First-principles data

HSE06 with spin-orbit coupling gives barium bromate (Fdd2) a minimum direct gap minus fundamental gap from HSE06 with spin-orbit coupling of 0.13 eV and a HSE06 band gap reduction due to spin-orbit coupling of 0.04 eV.